crystal  symmetry  system  method  remark  p-projected spin magnetization within the atom's PAW sphere [electrons]
HfO2  No. 29  complex of a N atom occupying an O lattice site and a N atom occupying an O lattice site, charge -1, spin 1/2, on the O site with 3 Hf at a mean 2.10 Å and the O site with 4 Hf at a mean 2.18 Å, about C1 symmetry, nucleus: O with 3 Hf at 2.05 to 2.13 Å, 2.81 Å from the atom with the most spin  DFT-HSE06  this charge is never the stable one; the electron may be partly the host's own  0.019